First-principles data

crystal & space group & system & method & result \\
\hline
Ba₅Al₁₂SnO₂₄ & P3 & - & r²SCAN & calculated VBM–CBM gap 4.54 eV \\
InGa3N4 & Pmn21 & (230) surface & r²SCAN & specific surface energy 1.79 J/m² \\
ordered Cs₀.₅Rb₀.₅Hf₂Zr₂N₅ & P2/m & - & r²SCAN & shear modulus 95 GPa; elastic modulus 240 GPa \\
Ga3AsS3 & Cc & - & HSE06 & calculated Eg (direct) 2.65 eV; calculated electronic band gap Eg with SOC included 2.64 eV \\
Ba₈Ni₃Ta₄O₂₄ & R3̄m & (0001) facet, slab: large & learned potential, on a structure that it relaxed and DFT didn't & E_ads of OH (MLIP energy and geometry, no DFT relaxation) 2.19 eV; E_ads of H₂O (MLIP energy and geometry, no DFT relaxation) -0.94 eV; adsorption energy of OH relative to that of H₂O from a machine-learned interatomic potential (geometry optimized with the potential, not with DFT) 3.12 eV \\
La₃Ru₂Zn₂P & I4/mmm & (001) facet & PBEsol & specific surface energy 0.60 J/m² \\
SrCa₂SnTe₄ & I4/mmm & - & r2SCAN+rVV10 & incompressibility 41 GPa \\
Cs₂NbI₄F₂ & I4/mmm & (211) facet & r2SCAN+rVV10 & specific surface energy 0.20 J/m² \\
Mo₁₃Sn₂ & I4/mmm & - & r²SCAN & total magnetic moment per atom 0.00 μ_B/atom \\
BIG garnet & - & - & HSE06 & calculated Eg (direct) 3.18 eV \\
Ag₂₄PoS₇Br₈ & P1̄ & - & r2SCANh & E_form -0.26 eV per atom \\
RaPdSi & P2₁3 & (201) facet & r²SCAN & work function Φ 2.98 eV \\